Computed values

Ru(Me-amd) adsorbed on Al-terminated RuAl(100), Me-amd: N,N'-dimethylacetamidinate; rev-vdW-DF2; C–C bond distance in the adsorbate 1.51 angstrom
C6H6 adsorbed on Si-terminated C49-TiSi2(021) (axes a < c < b); rev-vdW-DF2; C–C bond distance in the adsorbate 1.40 angstrom
Ta(C2H5)I4/Al3Ta(110) (Al-terminated); rev-vdW-DF2; C–C bond distance in the adsorbate 1.54 angstrom; longest Ta-I bond length in the adsorbate 3.22 angstrom
AlH(Me-amd) fragment at the Al/Ni-terminated NiAl (110) surface, Me-amd: N,N'-dimethylacetamidinate; rev-vdW-DF2; C–C bond distance in the adsorbate 1.50 angstrom; r(Al–H) within the adsorbate 1.85 angstrom
Co(CH3N(CH3)CH2CHN(CH3)CH3) adsorbed on Si-terminated CoSi2(111); rev-vdW-DF2; C–C bond distance in the adsorbate 1.50 angstrom
AlH(Me-amd) fragment at the Al/Ir-terminated IrAl (110) surface, Me-amd: N,N'-dimethylacetamidinate; rev-vdW-DF2 (remark: a bond is so stretched that an adsorbate may be little more than its pieces); C–C bond distance in the adsorbate 1.49 angstrom
Al(Me-amd) adsorbed on Ru(0001), Me-amd: N,N'-dimethylacetamidinate; rev-vdW-DF2; C–C bond distance in the adsorbate 1.51 angstrom
CH3CH2CH3 adsorbed on Rh(111); rev-vdW-DF2; C–C bond distance in the adsorbate 1.52 angstrom
adsorbed BH2OCH(CH2N(CH3)2)(CH3) on the (111) surface of nickel; rev-vdW-DF2; C–C bond distance in the adsorbate 1.52 angstrom; r(C–N) within the adsorbate 1.49 angstrom
CH3CH2CH3* on Al/Co-terminated CoAl(110); rev-vdW-DF2; C–C bond distance in the adsorbate 1.52 angstrom
CH3CH2CH2CH3 adsorbed on Al-terminated Al3Ti(110); rev-vdW-DF2; C–C bond distance in the adsorbate 1.53 angstrom
Zn(C2H5)F adsorbed on Mo(110); rev-vdW-DF2 (remark: some starts fell apart, so it may be short-lived); C–C bond distance in the adsorbate 1.52 angstrom; r(Zn–F) within the adsorbate 2.24 angstrom
SiIN(C(CH3)(NCH3))(CH3) on Co/Si-terminated CoSi(100); rev-vdW-DF2 (remark: an adsorbate has partly split; close to its periodic image, so may depend on the cell's size); C–C bond distance in the adsorbate 1.51 angstrom; r(N–Si) within the adsorbate 1.79 angstrom; r(Si–I) within the adsorbate 2.96 angstrom
Ni(dmap)2 adsorbed on Ni-terminated δ-Ni2Si(100) (axes b < a < c) precovered with 5.1 I per nm², 1.57 nm² cell, dmap: 1-dimethylamino-2-propoxide; rev-vdW-DF2; C–C bond distance in the adsorbate 1.52 angstrom; r(Ni–O) within the adsorbate 1.81 angstrom; r(C–O) within the adsorbate 1.42 angstrom; r(Ni–N) within the adsorbate 1.94 angstrom; longest C-N bond length in the adsorbate 1.50 angstrom
adsorbed Al(Me-amd)Cl2 on Al3Sc(111) with Al/Sc termination, Me-amd: N,N'-dimethylacetamidinate; rev-vdW-DF2 (remark: a pose with a barely broken bond is lower; some starts fell apart, so it may be short-lived); C–C bond distance in the adsorbate 1.50 angstrom; longest Al-Cl bond length in the adsorbate 2.29 angstrom
CH3CH2CH3 adsorbed on CsCl-type RuSi(110) with Ru/Si termination; rev-vdW-DF2; C–C bond distance in the adsorbate 1.52 angstrom
Al(Me-amd)I adsorbed on Al-terminated θ-CuAl2(001), Me-amd: N,N'-dimethylacetamidinate; rev-vdW-DF2; C–C bond distance in the adsorbate 1.52 angstrom; r(Al–I) within the adsorbate 2.54 angstrom